{"formula": "F_O in a-InGaZnO4 (cooling rate 270 K/ps)", "case": "at an O site originally bonded to Ga at 1.82 Å, In at 2.14 Å, In at 2.32 Å", "xc": "HSE06 (relaxed in HSE06)", "remark": "a learned potential made the glass; not checked against measurements; one site in one model", "O vacancy filling energy relative to ½F2 (q = 0 empty, q = +1 filled, E_F at the CBM, negative if exothermic) [eV]": -4.05, "O vacancy filling energy relative to ½F2 (q = +2 empty, q = +1 filled, E_F at the CBM, negative if exothermic) [eV]": -4.00}
{"formula": "structurally reorganized variant of NH2- and NH-bearing amorphous Si3N4", "case": "one impact of a neutral 25 eV Ar atom, incident along the normal, aimed at a point 0.1 Å from the middle of the widest gap between the top atoms, on a line that passes 1.87 Å from H 2.1 Å below the top and 0.54 Å from N 3.1 Å below the top, slab at 0 K, depths below the host's highest atom, negative above it", "xc": "r2SCAN molecular dynamics", "remark": "the total energy wasn't well conserved; one trajectory, not a mean; a learned potential made the glass", "slab kinetic energy at 338.8 fs [eV]": 4.95}